Calculated properties

a-SiO2 slab with 4.1 surface OH per nm², (1-ethyl-1,4-cyclohexadiene)(ethylbenzene)ruthenium adsorbed on a full inhibitor layer of acetic acid (bound by AcOH + OH* → C2H3O2* + H2O; 3.4 per nm²), less one molecule per cell,, A = 1.45 nm², P = 10 Pa by transition-state theory on rev-vdW-DF2//r²SCAN+rVV10 (remark: not checked against measurements; crowded by its periodic images; one patch of a glass that a learned potential made; the slab has a lower form; with estimated vibrations) → log10 of the equilibrium fractional coverage by the intact molecule, ignoring reactions (250 °C) -8.9
amorphous InGaZnO4, O atom (neighbours Ga at 1.89 Å (which has 4 O), In at 2.07 Å (5 O), In at 2.14 Å (4 O); 2.32 Å from the defect) at an O vacancy (charge +1; the missing O was bonded to 3 In and 1 Zn; nearest metals Zn at 1.8 Å, In at 2.0 Å, In at 2.3 Å, In at 2.5 Å and Ga at 3.6 Å) by HSE06 on r²SCAN geometries (remark: not checked against measurements; a learned potential made the glass; this form is never the stable one in HSE06) → isotropic ¹⁷O hyperfine coupling -76.0 MHz, principal ¹⁷O hyperfine value (smallest in size) -62.0 MHz, principal ¹⁷O hyperfine value (middle in size) -62.0 MHz, principal ¹⁷O hyperfine value (largest in size) -105 MHz